Simulation summary

Formula  Space group  Method  Remark  Formation energy per atom [eV atom⁻¹]
Y$_{2}$In$_{4}$O$_{9}$  #8  SevenNet-l3i5 (machine-learned potential)  -  -2.16
HfZr$_{2}$TiMo$_{2}$O$_{12}$  #1  SCAN+rVV10  doubtful: it includes the strain energy of another functional's geometry  -3.14